Crystal; Symmetry; System; Functional; Remark; Electrical resistivity at 300 K [μΩ cm]
ZrHf2Ru; P4mm; on the lattice of ZrTa2Ru; GGA-PBEsol; -; 27.1
rhombohedral Ir3RuO8; R-3; -; GGA-PBEsol; -; 21.8
rhombohedral Al2PtBa; R-3m; -; GGA-PBEsol; -; 40.2
tetragonal NiPtAuTa; I-4m2; -; r2SCAN meta-GGA; -; 53.2
monoclinic Co3PtRu2Ta2; C2/m; -; GGA-PBEsol; -; 20.4
orthorhombic Pd2Nb; Immm; -; r2SCAN meta-GGA; -; 12.4
hexagonal HfSc2O; P63/mmc; -; r2SCAN meta-GGA; -; 83.2
cubic GaLi3; Fm-3m; -; GGA-PBEsol; doubtful: two programs disagree under PBEsol; 14.2
tetragonal Al5AgTi4; P4/mmm; -; r2SCAN meta-GGA; -; 23.0
Ti2Nb3CN4; P-6m2; -; GGA-PBEsol; -; 101.4
TaNiCuZn; F-43m; -; GGA-PBEsol; -; 34.9
orthorhombic TaZr3C4; Cmmm; -; r2SCAN meta-GGA; -; 16.6
hexagonal PtY3Mg3Si2; P-62m; -; r2SCAN meta-GGA; -; 45.3
orthorhombic Mo3Ti; Cmcm; with the lattice vectors of TiV3; r2SCAN meta-GGA; -; 6.2
tetragonal Ir3RuSc4; I4/mmm; -; GGA-PBEsol; -; 3.1
NbNi2Si2; I4/mmm; -; GGA-PBEsol; -; 28.0
tetragonal Ta2TiSi2; P4/mbm; -; r2SCAN meta-GGA; -; 25.9
hexagonal ZnGaZr6; P-6m2; -; r2SCAN meta-GGA; doubtful; 126.1
hexagonal V3Ta2C2N3; P-6m2; -; GGA-PBEsol; -; 42.1
Ti4C2GeZn; P-6m2; -; r2SCAN meta-GGA; -; 24.8
hexagonal AgY3Mg3Si2; P-62m; -; GGA-PBEsol; doubtful; 52.9
tetragonal Al2Zn2La; P4/mmm; -; GGA-PBEsol; -; 15.4
tetragonal NbTiZr2Ge2; P-4m2; -; GGA-PBEsol; -; 30.7
In2Al; I4/mcm; -; GGA-PBEsol; -; 9.7